crystal  functional  remark  zero-point energy change on adsorption [eV]  net Bader charge on the adsorbate [e]  work function change on adsorption (one adsorbate per 1.44 nm²) [eV]  highest harmonic wavenumber of the adsorbate [cm-1]
HF adsorbed on the Si/Ti termination of Ti5Si3(0001)  rev-vdW-DF2  the program warned about an electronic state  0.01  -0.16  0.03  2633